Simulation summary

Calculations on Cs3U2NpS9 (P-3m1, No. 164) with r2SCAN+rVV10 yield an abs(m_spin) on Np (SOC) of 2.72 μB and a net spin magnetic moment including spin–orbit interaction of 0.92 μB per formula unit.